Computed values

## Zr3N2 (R-3c)
r²SCAN results
wavelength at the reflectance minimum: 530 nm
R_min at the reflectivity dip: 38 %

## orthorhombic Nb₃Rh₃Ir₂ (Pmmm)
r²SCAN results
interband ε2 averaged over 800–2500 nm: 47